| crystal | space group | method | B0 [GPa] |
|---|---|---|---|
| triiron silicide (Fe3Si) | Pm-3m | r2SCAN | 168 |
| ScHf2Zn3 | P4/mmm | r2SCAN | 109 |
| La4Ir3 | I-43d | r2SCAN | 73 |
| Hf2Ni2Bi | P4/mbm | r2SCAN | 139 |
| Zr5Au3 | P4/mmm | r2SCAN | 129 |
| Mg4Pt2Ag | R-3m | r2SCAN | 88 |
| V7Sb3O24 | P1 | r2SCAN+U | 34 |
| Pd2Pt3Cu3 | C2/m | r2SCAN | 204 |